With harmonic transition-state theory on RPBE//rev-vdW-DF2, we obtain for (CH₃)₂NNH₂* → CH₃N(CH₂)NH₂* + H* on Ir(111) a log10 of the forward rate coefficient in s⁻¹ at 200 °C of 7.5, a log10 of the forward rate coefficient in s⁻¹ at 300 °C of 8.6, a log10 of the forward rate coefficient in s⁻¹ at 400 °C of 9.3, a log10 of the reverse rate constant in s⁻¹ at 300 °C, per site at unit coverages of 5.6 and a log10 of the reactive sticking probability at 300 °C of -6.3.

Calculations on the reaction WH2(Cp)* → WH(Cp)* + H* on W(110) with harmonic transition-state theory on r2SCAN+rVV10//rev-vdW-DF2 (remark: the same calculation in rev-vdW-DF2 missed its lab check on barriers) yield a log10 of the forward rate coefficient in s⁻¹ at 200 °C of 11.2, a log10 of the forward rate coefficient in s⁻¹ at 300 °C of 11.5, a log10 of the forward rate coefficient in s⁻¹ at 400 °C of 11.8 and a log10 of the reverse rate constant in s⁻¹ at 300 °C, per site at unit coverages of 9.4.

With harmonic transition-state theory on optB88-vdW//rev-vdW-DF2, we obtain for the reaction Ru(chd)* → Ru(cyclo[CH2CHCHCHCHCH])* + H* on Ru(10-11) (chd: 1,3-cyclohexadiene) (remark: the same calculation in rev-vdW-DF2 missed its lab check on barriers; the barrier may be too low, as DFT didn't follow the whole path) a log10 of the forward rate coefficient in s⁻¹ at 200 °C of 7.7, a log10 of the forward rate coefficient in s⁻¹ at 300 °C of 8.8, a log10 of the forward rate coefficient in s⁻¹ at 400 °C of 9.5 and a log10 of the reverse rate constant in s⁻¹ at 300 °C, per site at unit coverages of 3.4.

With harmonic transition-state theory on r2SCAN+rVV10//rev-vdW-DF2, we obtain for scission of surface-bound Si(CH₃)₃(OH) into surface-bound Si(CH₃)₂(OH) and CH₃ on Mo(110) (remark: the same calculation in rev-vdW-DF2 missed its lab check on barriers; the saddle is mainly another motion than the bond's breaking) a log10 of the forward rate coefficient in s⁻¹ at 200 °C of 4.6, a log10 of the forward rate coefficient in s⁻¹ at 300 °C of 5.7, a log10 of the forward rate coefficient in s⁻¹ at 400 °C of 6.5, a log10 of the reverse rate constant in s⁻¹ at 300 °C, per site at unit coverages of -2.7 and a log10 of the reactive sticking probability at 300 °C of -1.3.

Calculations on the dissociation of CH₃NCH₂* into CH₃NCH* and H* on N-terminated ε-TaN(101̄1) with harmonic transition-state theory on rev-vdW-DF2 (remark: this method missed its lab check on barriers) yield a log10 of the forward rate coefficient in s⁻¹ at 200 °C of 8.9, a log10 of the forward rate coefficient in s⁻¹ at 300 °C of 9.6, a log10 of the forward rate coefficient in s⁻¹ at 400 °C of 10.1, a log10 of the reverse rate constant in s⁻¹ at 300 °C, per site at unit coverages of 2.6 and a log10 of the reactive sticking probability at 300 °C of 0.0.

With harmonic transition-state theory on optB88-vdW//rev-vdW-DF2, we obtain for the reaction MoO2Cl2* + SiH3* → MoO2Cl* + SiH3Cl* on Si-terminated hexagonal MoSi2(10-11) (remark: the same calculation in rev-vdW-DF2 missed its lab check on barriers; further bonds break past the saddle) a log10 of the forward rate constant in s⁻¹ at 200 °C, per site at unit coverages of 3.8, a log10 of the forward rate constant in s⁻¹ at 300 °C, per site at unit coverages of 5.3, a log10 of the forward rate constant in s⁻¹ at 400 °C, per site at unit coverages of 6.4 and a log10 of the reverse rate constant in s⁻¹ at 300 °C, per site at unit coverages of 7.0.

Calculations on OC(O)CC(O)CFO* → OC(O)CC(O)CO* + F* on Cu(111) with harmonic transition-state theory on rev-vdW-DF2 (remark: this method missed its lab check on barriers; a lower path, on which other bonds change too, may exist) yield a log10 of the forward rate coefficient in s⁻¹ at 200 °C of 1.3, a log10 of the forward rate coefficient in s⁻¹ at 300 °C of 3.5, a log10 of the forward rate coefficient in s⁻¹ at 400 °C of 5.1 and a log10 of the reverse rate constant in s⁻¹ at 300 °C, per site at unit coverages of 6.8.

Calculations on the decomposition SiCl₃CH₃* → SiCl₂CH₃* + Cl* over Si-terminated PtSi(011), indexed with b < a < c with harmonic transition-state theory on RPBE//rev-vdW-DF2 (remark: the reactant is unbound in this method, so this means little) yield a log10 of the forward rate coefficient in s⁻¹ at 200 °C of 3.2, a log10 of the forward rate coefficient in s⁻¹ at 300 °C of 4.8 and a log10 of the forward rate coefficient in s⁻¹ at 400 °C of 5.9.

With harmonic transition-state theory on optB88-vdW//rev-vdW-DF2, we obtain for the reaction TiF4* + SiH3* → TiF3* + SiH3F* on Si-terminated C49-TiSi2(021) (axes a < c < b) (remark: the same calculation in rev-vdW-DF2 missed its lab check on barriers; only an estimate, as no saddle converged; further bonds break past the saddle) a log10 of the forward rate constant in s⁻¹ at 200 °C, per site at unit coverages of 5.5, a log10 of the forward rate constant in s⁻¹ at 300 °C, per site at unit coverages of 6.5 and a log10 of the forward rate constant in s⁻¹ at 400 °C, per site at unit coverages of 7.2.

With harmonic transition-state theory on r2SCAN+rVV10//rev-vdW-DF2, we obtain for the elementary step CCHCHCHCCH₂CH₂CHO* + O* → CCHCHCHCCH₂CH₂CO* + OH* on Rh(111) (remark: the same calculation in rev-vdW-DF2 missed its lab check on barriers; the slab's lower magnetic state isn't used) a log10 of the forward rate constant in s⁻¹ at 200 °C, per site at unit coverages of 2.8, a log10 of the forward rate constant in s⁻¹ at 300 °C, per site at unit coverages of 4.6, a log10 of the forward rate constant in s⁻¹ at 400 °C, per site at unit coverages of 6.0 and a log10 of the reverse rate constant in s⁻¹ at 300 °C, per site at unit coverages of 0.0.

Calculations on MoH(ads) + H(ads) → Mo(ads) + H₂(ads) on Si-terminated Mo₃Si(110) with harmonic transition-state theory on optB88-vdW//rev-vdW-DF2 (remark: the same calculation in rev-vdW-DF2 missed its lab check on barriers; the saddle is only one stage's, and another may be higher; DFT didn't follow the whole path) yield a log10 of the forward rate constant in s⁻¹ at 200 °C, per site at unit coverages of 5.1, a log10 of the forward rate constant in s⁻¹ at 300 °C, per site at unit coverages of 6.6, a log10 of the forward rate constant in s⁻¹ at 400 °C, per site at unit coverages of 7.7 and a log10 of the reverse rate constant in s⁻¹ at 300 °C, per site at unit coverages of 7.1.

With harmonic transition-state theory on optB88-vdW//rev-vdW-DF2, we obtain for loss of one Br atom from adsorbed AlBrCl to the surface, forming AlCl* and Br*, on Al-terminated Al₃Ti(110) (remark: the same calculation in rev-vdW-DF2 missed its lab check on barriers) a log10 of the forward rate coefficient in s⁻¹ at 200 °C of 9.6, a log10 of the forward rate coefficient in s⁻¹ at 300 °C of 10.1, a log10 of the forward rate coefficient in s⁻¹ at 400 °C of 10.5 and a log10 of the reverse rate constant in s⁻¹ at 300 °C, per site at unit coverages of 12.3.